DFT results

- Sc₆CN₂ [C2/m], (20-1) surface: DFT-r2SCAN (remark: on (20−1), next to Sc) r2SCAN dissociative adsorption energy of H₂ (adjacent fragments) -2.24 eV
- Ga₇InAs₈ [F-43m], (110) surface: DFT-r2SCAN (remark: on the GaAs side of (110), next to As and Ga) r2SCAN dissociative adsorption energy of H₂ (adjacent fragments) 0.34 eV
- InCo₂Tb₂ [Cmmm], (010) surface: DFT-r2SCAN (remark: on the Tb side of (010), next to Co and Tb) r2SCAN dissociative adsorption energy of H₂ (adjacent fragments) -1.68 eV
- MgTiNi [P4/nmm], (001) surface: DFT-r2SCAN (remark: on (001), next to Mg and Ni) r2SCAN dissociative adsorption energy of H₂ (adjacent fragments) -0.43 eV
- Sr5Cd3 [I4/mcm], (001) surface: DFT-r2SCAN (remark: on the Cd side of (001), next to Cd and Sr) r2SCAN dissociative adsorption energy of H₂ (adjacent fragments) -0.73 eV
- YRh3C [Pm-3m], (100) surface: DFT-r2SCAN (remark: on the YRh side of (100), next to Rh) r2SCAN dissociative adsorption energy of H₂ (adjacent fragments) -1.86 eV
- HgCu₂GeTeS₃ [Cm], (010) surface: DFT-r2SCAN (remark: on (010), next to Cu, Hg and S) r2SCAN dissociative adsorption energy of H₂ (adjacent fragments) 0.18 eV
- Ga₄Co₂Mn [P4/mmm], (112) surface: DFT-r2SCAN (remark: on (112), next to Co and Ga) r2SCAN dissociative adsorption energy of H₂ (adjacent fragments) -0.78 eV
- Ag₂LiNaGe₂ [Imm2], (011) surface: DFT-r2SCAN (remark: on the LiGe side of (011), next to Ge) r2SCAN dissociative adsorption energy of H₂ (adjacent fragments) -0.32 eV
- Cu₃Zr₄ [I4/mmm], (001) surface: DFT-r2SCAN (remark: on (001), next to Cu and Zr) r2SCAN dissociative adsorption energy of H₂ (adjacent fragments) -0.94 eV
- Au₅Ag [C2/m], (001) surface: DFT-r2SCAN (remark: on the AgAu2 side of (001), next to Ag and Au) r2SCAN dissociative adsorption energy of H₂ (adjacent fragments) 0.26 eV
- Zn₂CuSr₂ [C2/m], (20-1) surface: DFT-r2SCAN (remark: on (20−1), next to Sr and Zn) r2SCAN dissociative adsorption energy of H₂ (adjacent fragments) -0.87 eV
- CuMg₂Li₂ [R-3m], (01-12) surface: DFT-r2SCAN (remark: on (01−12), next to Cu) r2SCAN dissociative adsorption energy of H₂ (adjacent fragments) -0.61 eV
- Al₃AgAs₂Te₂ [C2], (10-1) surface: DFT-r2SCAN (remark: on (10−1), nearest to Al and Te) r2SCAN dissociative adsorption energy of H₂ (adjacent fragments) -0.08 eV
- IrMgO₄ [P2/c], (010) surface: DFT-r2SCAN (remark: on (010), next to O) r2SCAN dissociative adsorption energy of H₂ (adjacent fragments) -3.20 eV
- CuCeGeH [P-3m1], (01-12) surface: DFT-r2SCAN (remark: on (01−12), next to Ce and Ge) r2SCAN dissociative adsorption energy of H₂ (adjacent fragments) -0.67 eV